{"formula": "OH-terminated α-cristobalite SiO2(101), 4.9 single SiOH/nm²", "case": "reaction O-ZnCl* + Sb(SiMe3)3 → O-Zn(Sb(SiMe3)2)* + SiMe3Cl (ligand swap with a co-reactant; following O-H* + ZnCl2 → O-ZnCl* + HCl; the grafted Zn is bonded to one O and one OH of the surface), in-plane supercell area 1.63 nm²", "xc": "r²SCAN+rVV10", "q_B(reacting Zn, TS) [e]": 0.94, "q_B(reacting Cl, TS) [e]": -0.72, "q_B(reacting Sb, TS) [e]": -0.48, "q_B(reacting Si, TS) [e]": 2.65}